Q: What does B3LYP-D4/C-PCM give for AlN cluster Al(OH)2(H2O)-NH2, first transition state of aqueous Al-N bond oxidation by H2O2 (3 further explicit waters, etchant at 1 mol/L, multistep oxidation; at this point: Al-O forms and 2 H transfers)?
A: The Al–N(leaving group) distance is 2.025 Å, the imaginary frequency magnitude is 1216 1/cm, the Al···O distance for the bond being formed is 2.069 Å and the angle between the forming bond and the leaving-group bond is 177 °.

Q: What does ωB97X-V give for an intermediate of the gas-phase ligand exchange Mo(N(CH3)2)4 + AlH3 → MoH(N(CH3)2)3 + AlH2(N(CH3)2) (in the singlet state, with the new bonds and those yet to be cleaved)?
A: The Al–N distance (bond formed in the reaction) is 1.94 Å and the Mayer bond index of the Al-N bond that the reaction creates is 0.63.

Task: estimate the ωB97X-D3(BJ) result for the reactant complex of the gas-phase ligand exchange SiH(N(CH3)2)3 + Al(CH3)3 → SiH(CH3)(N(CH3)2)2 + Al(N(CH3)2)(CH3)2 (singlet state).
Answer: Al–N distance (bond formed in the reaction) 2.10 Å and Mayer bond index of the Al-N bond that the reaction creates 0.41

Task: estimate the ωB97X-D3(BJ) result for the transition state of the gas-phase ligand exchange Sn(N(CH3)2)4 + Al(CH3)3 → Sn(N(CH3)2)3(CH3) + Al(N(CH3)2)(CH3)2 (singlet pathway).
Answer: incipient Al–N bond distance 1.84 Å and Mayer bond order of the forming Al-N bond 0.81